Crystal & Space group & System & Functional & Remark & Formation energy [eV] \\
\hline
hexagonal Mg$_{14}$CrGa & P$\bar{6}$m2, #187 & neutral Cr$_{Mg}$ defect (next to 1 Cr, 1 Ga and 10 Mg), 32-atom cell, from the pure elements & HSE06 & doubtful: it includes the strain energy of another functional's geometry & 0.42 \\
Ca3Mg4Ge4 & C2/m & neutral Mg vacancy, 33-atom cell, from the pure elements & LDA & doubtful: it includes the strain energy of another functional's geometry & 1.28 \\
tetragonal Pd$_7$InBi$_2$Te$_2$ & I4/mmm, #139 & neutral Va$_{Pd}$ defect (10-fold site), 24-atom cell, from the pure elements & r2SCAN & - & 1.08 \\
MgZrAu6 & C2/m & neutral Au-on-Zr antisite, 32-atom cell, from the pure elements & HSE06 & doubtful: it includes the strain energy of another functional's geometry & 2.18 \\